## rhombohedral Bi2Se3 (space group R-3m), interstitial H
r2SCAN+rVV10 results
r$_{min}$(H–Se), charge state q = +1: 1.56 Å

## ordered Mg$_{0.5}$Zn$_{0.5}$Se (space group #115), hydrogen in an interstitial position (H$_\text{i}$), atomically ordered alloy
DD-RSH-CAM results
r$_{min}$(H–Se), charge state q = +1: 1.47 Å
r$_{min}$(H–Zn), charge state q = -1: 1.77 Å